DFT results

DFT (LDA) run on rhombohedral Cd2Zn3S3Se2 (R3m) finished: calculated smallest direct gap = 0.589 eV
AM05+SOC run on 1T-VSe2, +1% strain applied along the [0001] axis finished: density of states within about 0.2 eV of the Fermi level = 0.621 states/eV per atom, largest spin moment on one atom = 0.639 μB, largest orbital moment on one atom, in size = 0.006 μB
BEEF-vdW run on monoclinic BaSr3Hg4In4 (Pm) finished: formation energy = -0.40 eV/atom
r²SCAN+D3(BJ)-ATM run on rhombohedral Se4O9 (R-3), -1% (0001) biaxial strain finished: volume = 12.5 Å³/atom
PBEsol+DMFT run on tetragonal MgTaCo2 (P4/mmm), -0.8% (001) biaxial strain finished: largest lasting moment of a d shell in the paramagnet = 0.327 μB, largest instantaneous moment of a d shell = 1.427 μB, mass enhancement of the quasiparticles = 1.575
DFT (PBEsol) run on defect chalcopyrite CdAl2Te4 (remark: without LO-TO splitting) finished: highest zone-center phonon = 326 cm-1
DFT (PBEsol) run on trigonal CsInW2O8 (P-3m1), -1% (10-10) biaxial strain (remark: without LO-TO splitting) finished: highest zone-center phonon = 1002 cm-1
WC run on monoclinic Li2Ga2SeS3 (C2) finished: volume = 20.8 Å³/atom